First-principles data

Formula, Symmetry, Case, Method, Remark, Substitution energy [eV]
tellurium-I, -, "Se at a substitutional site, 1 in 27", rev-vdW-DF2, -, 0.03
AlIn4P5, #8, "substitutional Cd impurity at the In site (site 2 of 4), 1 in 12", PBE, doubtful: it includes the strain energy of another functional's geometry, 0.91
AsSb3Se3, #160, "substitutional S impurity at the As site, 1 in 4", r2SCAN, -, 1.63
MgSnSSe, R3m, "Cu substituting for Mg, 1 in 7", LDA, -, 2.52
scandium tantalate, #30, "substitutional La impurity at the Sc site, 1 in 4", PET-OMAD-S (machine-learned potential), -, 3.04
MoO9Re2, #65, "substitutional N impurity at the O site (site 3 of 4), 1 in 18", PBE, -, 3.69
β-silicon nitride, -, "substitutional Ge impurity at the N site (site 2 of 2), 1 in 16", PBE, -, 7.53
Ge2Si3, #8, "substitutional P impurity at the Si site (site 4 of 6), 1 in 18", PBEsol, -, 0.27
S2Se4Sn3, #8, "substitutional I impurity at the S site (site 1 of 2), 1 in 6", PBE+D3(BJ), -, 0.11
tetragonal LaOCl, P4/nmm, "Te substituting for Cl, 1 in 8", PBE, -, 3.84
inverse spinel magnesium orthostannate, #74, "substitutional Al impurity at the Sn site, 1 in 4", r2SCAN+rVV10, doubtful: it includes the strain energy of another functional's geometry, -1.07
MoSe2Te2W, #187, "substitutional S impurity at the Se site, 1 in 8", MACE-MPA-0 (machine-learned potential), doubtful: it includes the strain energy of another functional's geometry, -0.10
B4MoV, #47, "substitutional Nb impurity at the vanadium site, 1 in 4", SevenNet-l3i5 (machine-learned potential), -, 0.21
SSeZn2, #31, "substitutional Br impurity at the S site, 1 in 8", r2SCAN, -, 2.23
MgO8Ta2Ti, #3, "substitutional Ru impurity at the Ta site (6-fold site), 1 in 4", PET-OMat-S (machine-learned potential), -, 7.32
Ba2LiO6Os, #225, "substitutional W impurity at the Os site, 1 in 4", PET-MAD-S 1.6 (machine-learned potential), -, -5.15